crystal	space group	system	theory	result
Cu₂CdSiTe₂Se₂	Fmm2, orthorhombic	-	AMSET without the carriers' screening of phonons (r2SCAN's bands fitted to HSE06's, with spin-orbit coupling)	electron mobility at 600 K (AMSET) 179 cm² V⁻¹ s⁻¹; S (AMSET, ne = 10¹⁹ cm⁻³, T = 600 K) -233 μV/K; μe (AMSET, 600 K, second-best axis) 164 cm² V⁻¹ s⁻¹; Fröhlich scattering rate for electrons in the pristine material at 600 K 44.1 per ps; relative contribution of polar optical phonons to electron scattering in the pure crystal at 600 K 91 %; electrical conductivity at an electron concentration of 10¹⁹ cm⁻³ and 600 K (AMSET) 208 S/cm
Cs₂Sb₄S₇	C2/c, monoclinic	-	AMSET without the carriers' screening of phonons (r2SCAN's bands fitted to HSE06's, with spin-orbit coupling)	electron mobility at 600 K (AMSET) 4 cm² V⁻¹ s⁻¹; n-type PF_max at 600 K calculated with AMSET 2.9 μW/(cm K²); S (AMSET, ne = 10¹⁹ cm⁻³, T = 600 K) -415 μV/K; maximum figure of merit zT under electron doping at 600 K using an assumed lattice thermal conductivity 0.16; μe (AMSET, 600 K, second-best axis) 4 cm² V⁻¹ s⁻¹; Fröhlich scattering rate for electrons in the pristine material at 600 K 535.7 per ps
SrCu₂O₂	I4₁/amd, tetragonal	temperature: 600, carriers: electrons, doping: 19	AMSET, without screening, in r2SCAN+U with spin-orbit coupling	electron mobility at 600 K (AMSET) 4 cm² V⁻¹ s⁻¹; S (AMSET, ne = 10¹⁹ cm⁻³, T = 600 K) -409 μV/K; n-type PF_max at 600 K calculated with AMSET 4.4 μW/(cm K²)
stannite Cu2ZnGeS4	I-42m	-	AMSET without the carriers' screening of phonons (r2SCAN's bands fitted to HSE06's, with spin-orbit coupling)	electron mobility at 600 K (AMSET) 127 cm² V⁻¹ s⁻¹; n-type PF_max at 600 K calculated with AMSET 10.3 μW/(cm K²); S (AMSET, ne = 10¹⁹ cm⁻³, T = 600 K) -236 μV/K; maximum figure of merit zT under electron doping at 600 K using an assumed lattice thermal conductivity 0.39; μe (AMSET, 600 K, second-best axis) 126 cm² V⁻¹ s⁻¹; Fröhlich scattering rate for electrons in the pristine material at 600 K 45.7 per ps
Mg₃CdTe₄	P4̄m2, tetragonal	temperature: 600, bands: hse06, carriers: electrons, doping: 19	AMSET (r2SCAN's bands fitted to HSE06's, with spin-orbit coupling)	electron mobility at 600 K (AMSET) 88 cm² V⁻¹ s⁻¹; μe (AMSET, 600 K, second-best axis) 91 cm² V⁻¹ s⁻¹; relative contribution of polar optical phonons to electron scattering in the pure crystal at 600 K 96 %; Fröhlich scattering rate for electrons in the pristine material at 600 K 98.6 per ps; AMSET carrier mobility at an n-type doping level of 10¹⁹ cm⁻³ and T = 600 K 142 cm² V⁻¹ s⁻¹; electrical conductivity at an electron concentration of 10¹⁹ cm⁻³ and 600 K (AMSET) 228 S/cm
Mg₄CdSe₅	I4̄, tetragonal	temperature: 600, bands: hse06, carriers: electrons, doping: 19	AMSET without the carriers' screening of phonons (r2SCAN's bands fitted to HSE06's, with spin-orbit coupling)	electron mobility at 600 K (AMSET) 61 cm² V⁻¹ s⁻¹; μe (AMSET, 600 K, second-best axis) 61 cm² V⁻¹ s⁻¹; relative contribution of polar optical phonons to electron scattering in the pure crystal at 600 K 96 %; Fröhlich scattering rate for electrons in the pristine material at 600 K 128.3 per ps; AMSET carrier mobility at an n-type doping level of 10¹⁹ cm⁻³ and T = 600 K 47 cm² V⁻¹ s⁻¹; electrical conductivity at an electron concentration of 10¹⁹ cm⁻³ and 600 K (AMSET) 75 S/cm
β-InSe	P63/mmc	-	AMSET without the carriers' screening of phonons (r2SCAN's bands fitted to HSE06's, with spin-orbit coupling)	electron mobility at 600 K (AMSET) 227 cm² V⁻¹ s⁻¹; n-type PF_max at 600 K calculated with AMSET 5.4 μW/(cm K²); S (AMSET, ne = 10¹⁹ cm⁻³, T = 600 K) -147 μV/K; maximum figure of merit zT under electron doping at 600 K using an assumed lattice thermal conductivity 0.27; μe (AMSET, 600 K, second-best axis) 193 cm² V⁻¹ s⁻¹; Fröhlich scattering rate for electrons in the pristine material at 600 K 54.5 per ps
RbBiO₂	C2/c, monoclinic	-	AMSET without the carriers' screening of phonons (r2SCAN's bands fitted to HSE06's, with spin-orbit coupling)	electron mobility at 600 K (AMSET) 5 cm² V⁻¹ s⁻¹; n-type PF_max at 600 K calculated with AMSET 2.0 μW/(cm K²); S (AMSET, ne = 10¹⁹ cm⁻³, T = 600 K) -346 μV/K; maximum figure of merit zT under electron doping at 600 K using an assumed lattice thermal conductivity 0.11; μe (AMSET, 600 K, second-best axis) 6 cm² V⁻¹ s⁻¹; Fröhlich scattering rate for electrons in the pristine material at 600 K 425.6 per ps